First-principles data

| Formula | Symmetry | System | Method | Remark | Result |
|---|---|---|---|---|---|
| InGaZnO4 (amorphous, quench rate = 3 K/ps) | - | O atom (neighbours Ga at 1.86 Å (which has 5 O), Zn at 1.88 Å (5 O), In at 2.10 Å (6 O), Zn at 2.15 Å (5 O)), pristine, quenched model 3, 1 eV broadening, energies calibrated against the measured ZnO peak | LAK with a full core hole on r2SCAN geometries | not checked against measurements; a learned potential made the glass | O K-edge XANES peak height (absolute cross section, peak 1 of 3) 0.85 Mb; σ_abs at O K-edge peak 2 of 3 0.78 Mb; σ_abs at the 3rd of 3 O K-edge peaks 0.94 Mb |
| OCHC(O)O* → OC(O)CO* + H* on Cu(111) | - | - | rev-vdW-DF2 | - | transition-state C–H bond length for the bond being broken 1.59 Å; ν‡ (magnitude of the imaginary frequency, fixed slab) 733 1/cm; q_ads(TS), net Bader charge -0.83 e; ΔZPE‡ (forward) -0.20 eV |
| Si-site Co at the commensurate B20 CoSi(001)/TiN(111) heterointerface, N-terminated on the TiN side | - | most stable site, one antisite atom per 1.15 nm², matched at 6:15 surface cells, rotated by 0°, TiN strained by 1.5% and -2.4% | r²SCAN | an idealized interface, with no sites tried inside the TiN; the host has moments that may be an artifact; the interface was relaxed in a higher electronic state | site volume of the Co antisite atom by Voronoi analysis 11.2 Å3 |
| B at the Σ17 (530)[001] symmetric tilt grain boundary in bcc Mo | - | interstitial, 1.15 solute atoms per nm² | PBEsol + Landauer transport | the same calculation in r2SCAN missed its lab check on pure metals' clean boundaries; may not be converged | ΔRA relative to the clean boundary -0.040 fΩ m²; area-normalized resistance 0.771 fΩ m²; mean electron reflection probability 48.8 %; G/A (Landauer) 0.6331 ×10¹⁵ S/m² |
| Ga-Zn-O in the amorphous phase (Ga:Zn at. ratio 2:1) | - | Zn atom (bonded to 4 O; 3.06 Å from the defect) (the lower in coupling of 2 such) at an O vacancy holding one H (charge -1; as H on metal; the missing O was bonded to 2 Ga and 1 Zn; nearest metals Ga at 1.4 Å, Zn at 1.5 Å, Ga at 2.1 Å, Zn at 3.1 Å and Ga at 3.3 Å) | LAK on r2SCAN geometries | such values missed their lab check; a learned potential made the glass; metals trap two of the electrons, and in HSE06 such forms are almost never as stable as charge +1 | ⁶⁷Zn quadrupole coupling constant (C_Q) -17.2 MHz |
| amorphous Si3N4 with 4.3 NH2 and 4.3 NH per 100 Å² of surface | - | WCl5 adsorbed on a full inhibitor layer of acetic acid (bound by AcOH + NH2* → C2H3O2* + NH3; 4.3 per nm²), 1.16 nm² surface unit cell | optB88-vdW//r2SCAN+rVV10 | not checked against measurements; one patch of a glass that a learned potential made; the slab has a lower form | molecular adsorption energy, E(surface + molecule) − E(surface) − E(molecule) -1.06 eV |
| the Ni adatom on Al-terminated CsCl-type NiAl(111) | - | ideal cut, lowest-energy termination | r2SCAN + transition-state theory with r2SCAN vibrations | this method missed its lab check on pure metals' adatoms; this ideal face wouldn't be stable in equilibrium | log10 of the surface-defect hopping diffusivity in cm²/s at 300 °C -15.6 |
| layered hexagonal (held flat) GaN with La on 16.7% of the cation sites | - | clamped to the wurtzite phase's (0001) plane at 0% biaxial strain, one quasi-random Ga40La8N48 cell | GGA-PBEsol | not checked against measurements | unit-cell edge length a 3.316 Å; cell parameter c 5.451 Å |
| S substituting for Ni at the coincidence interface of Pnma NiSi(010) with Ta-terminated WC-type TaN(0001) | - | substituting at the most open Ni lattice site, areal density one solute per 1.42 nm², 5:19 cell matching, rotation angle 7.4°, TaN in-plane strains of 3.5% and -3% | r²SCAN | not checked against measurements; an idealized interface, with no sites tried inside the TaN | energy change on moving the solute from a substitutional site in bulk NiSi to the segregation site -2.71 eV |
| hexagonal La2O3 | P-3m1 | N in an interstitial position, growth conditions chosen to minimise the dopant's formation energy, N chemical potential -1.03 eV referenced to the element | r2SCAN with HSE06 band edges | a lower state may be missing; not checked against measurements | defect formation enthalpy with the Fermi energy at midgap 4.44 eV |
| Mo(NMe2)4 adsorbed on α-cristobalite SiO2(101) with 2.4 OSiMe3 and 2.4 OH per nm² | - | coverage 0.61 per nm², intact | r2SCAN+rVV10 | one of several forms of this termination | net charge of the adsorbed species by Bader partitioning 0.01 e; adsorption-induced vacuum level shift 0.00 eV |
| oxygen vacancy near the interface between a HfO2/SiO2 stack and Si0.75Ge0.25(001) strained to the silicon lattice | - | 2.6 Å into the amorphous SiO2 from interface 1, the upper (001) face of Si0.75Ge0.25 against SiO2, total charge 0, reaction: among the atoms of Si-Si + H2, a step that breaks H-H and forms Hf-O, Si-H and Si-H | r2SCAN+rVV10 | one path at one site in one model; a more direct path may be much lower; not checked against measurements | ΔE_TS vs. neutral site + H2(g) 1.62 eV |
| bare Ru(0001) slab | - | reaction Ru(EtCp)2 → C14H17Ru* + H* (by C-H scission; Ru(EtCp)2 = bis(ethylcyclopentadienyl)ruthenium) at a full inhibitor layer of hexamethyldisilazane (bound by SiMe3(NHSiMe3) → Si2C6H18N* + ½ H2; 1.9 per nm²), less one molecule per cell,, 10 Pa gas pressure, 1.57 nm² cell | transition-state theory on r2SCAN+rVV10 | not checked against measurements; a higher saddle may lie on the way; assumes that the H is carried off; other bonds change too; with estimated vibrations | log10 of the net turnover frequency in s⁻¹ at 150 °C, neglecting competing reactions 4.2; log10 of the net turnover frequency in s⁻¹ at 250 °C, neglecting competing reactions 4.1; log10 of the net turnover frequency in s⁻¹ at 350 °C, neglecting competing reactions 4.1 |
| anatase TiO2 | - | Zn atom occupying a Ti lattice site, charge -2, atom: O with 2 Ti at 1.86 Å and 1 Zn at 2.17 Å, 2.2 Å from the defect | PBEsol ΔSCF on r2SCAN geometries | such values missed their lab check | O 1s BE shift vs. pristine crystal -0.46 eV |
| Zr-alloyed RP Sr2TiO4 (1 Ti → Zr per 4 f.u.) | - | P4/m space group, no applied stress, a ≤ b in the frame of the ideal RP cell | LDA | the same calculation in r2SCAN+rVV10 missed its lab check | frequency of the soft mode polarized along a 110 1/cm; soft-mode frequency along the b axis 110 1/cm; soft-mode wavenumber along c 224 1/cm; fractional soft-mode contribution to ε_ion along a 0.59; ratio of the soft-mode dielectric strength to the ionic permittivity along b 0.59; soft-mode dielectric strength normalised to the sum over all polar phonons (E ∥ c) 0.22 |
| system of one HCl molecule and an unsupported graphene layer with a benzene-like C6 unit cut out and each of the 6 rim atoms functionalized with one H | - | at the top of the permeation barrier | r2SCAN+rVV10 | - | maximum guest harmonic frequency in the rigid-sheet approximation 2590 1/cm; harmonic vib. freq. of the guest (2nd highest, frozen host) 547 1/cm; 3rd highest harmonic wavenumber of the guest with the sheet frozen 434 1/cm; harmonic vibrational wavenumber ν̃ of the guest, 4th highest mode, host atoms frozen 285 1/cm; harmonic vibrational wavenumber ν̃ of the guest, 5th highest mode, host atoms frozen 246 1/cm; magnitude of the imaginary frequency along the path for a fixed sheet 137 1/cm |
| the gas-phase dissociative ionization e⁻ + IrCp(NMe3) → Ir(NMe3) + Cp⁺ + 2 e⁻ | - | - | B2GP-PLYP-D3(BJ)//ωB97X-D3(BJ) | not checked against measurements; spin-contaminated | thermochemical onset at 0 K 11.83 eV |
| hexagonal 2H-WSe2 (P63/mmc) with Se sites 1.56% occupied by P (5.0×10²⁰ dopants/cm³) | - | bulk layered material, ordered neutral dopants, lattice constants fixed at pristine r2SCAN+rVV10 values, SOC neglected | LAK on r2SCAN+rVV10 geometries | not checked against measurements | VBM shift upon doping, with host-core alignment 0.088 eV; retained spectral weight at the valence band maximum (VBM) 93 %; atom-projected weight of P at the valence band edge E_V 3.3 %; energy shift of the bottom of the conduction band on doping, with the cores of the host atoms lined up 0.025 eV; conduction-band-edge spectral weight after doping 99 %; proportion of the CBM wavefunction residing on P 0.2 % |
| amorphous In-Ga-Zn oxide (In:Ga:Zn = 2:1:2) | - | O atom (bonded to 1 In and 3 Zn; 3.50 Å from the defect) at an O vacancy (charge 0; the missing O was bonded to 2 In and 2 Zn; nearest metals Zn at 1.6 Å, Zn at 1.7 Å, In at 1.9 Å, In at 2.6 Å and Ga at 3.4 Å) | r²SCAN | not checked against measurements; a learned potential made the glass; with the core hole its sign may differ | O 1s binding energy shift without final-state effects, relative to the O average in the defect-free film 0.21 eV; O 1s binding energy shift in the initial-state approximation, relative to the same atom without the defect -0.22 eV |
| wurtzite AlN | - | complex formed by an Al-site vacancy and a Hf atom occupying an Al lattice site, minimum-energy configuration at every charge state | DD-r2SCAN | not checked against measurements | charge-state -1 relaxation volume, Fermi level pinned to the valence band edge 9.6 Å3; trace of the relaxation volume tensor for q = -1, E_F at the CBM 2.6 Å3; biaxial strain coefficient of the formation energy ((001) plane, tensile strain positive) in charge state -1, Fermi energy at the valence-band maximum -502 meV/%; rate of change of the formation energy with uniaxial-stress tensile strain along [100], q = -1, Fermi energy at the valence band edge, lowest value over orientations -185 meV/%; upper limit over orientations of the formation energy vs. tensile strain slope, uniaxial stress along [100], charge -1, Fermi energy at the valence band edge -168 meV/% |
| amorphous Al2O3 on amorphous In3GaZn2O8 | - | O atom (bonded to 1 Al at 1.90 Å and 2 In at 2.00 to 2.10 Å; 2.8 Å from the defect's centre; 0.6 Å into the amorphous In3GaZn2O8 from the interface) at an O vacancy with added F (charge +1; 2.6 Å into the amorphous In3GaZn2O8 from the interface) in a stack | r2SCAN ΔSCF on HSE06 geometries | atoms' shifts narrowly missed their lab check; one small model of the interface | O 1s core-level shift relative to the same atom in the defect-free structure 0.67 eV |
| fluorinated monoclinic HfO2(-111), with 18.3 F per nm² | - | O atom (bonded to H and C, and to Hf of the surface; donating an H bond to F) of intact adsorbed MeOH, coverage 0.76 per nm² | r2SCAN+rVV10 | the surface is metastable, as it has a lower form; a bond of the surface opens | bonded O–H distance 0.98 Å; bonded O–C distance 1.45 Å; d(O–Hf_surf) 2.24 Å; d(H···F) of the donated H-bond 1.60 Å; height relative to the topmost heavy atom of the surface before adsorption 0.0 Å |
| amorphous indium gallium zinc oxide with an atomic ratio of In:Ga:Zn = 2:1:1 | - | In atom (bonded to 6 O at 2.09 to 2.45 Å), quenched, defect-free, sample ID 4 | r²SCAN | such values missed their lab check, which had only other elements; a learned potential made the glass | ¹¹⁵In C_Q -164 MHz; EFG tensor asymmetry 0.48 |
| In-Ga-O in the amorphous phase (In:Ga at. ratio 1:2) | - | Ga atom (neighbours O at 1.86, 1.89, 2.00, 2.03, 2.08 and 2.24 Å; nearest metal Ga at 2.77 Å; 4.28 Å from the defect) at interstitial H (charge 0; as H on metal; nearest metals Ga at 2.0 Å, Ga at 2.7 Å, Ga at 2.8 Å, Ga at 3.0 Å and Ga at 3.1 Å) | LAK on r2SCAN geometries | a learned potential made the glass; this form is never the stable one in HSE06 | s-orbital spin population in the atom's PAW sphere 0.001 electrons; α minus β p-electron population in the atom's PAW sphere 0.001 electrons; spin-up minus spin-down d occupation in the atom's PAW sphere 0.000 electrons |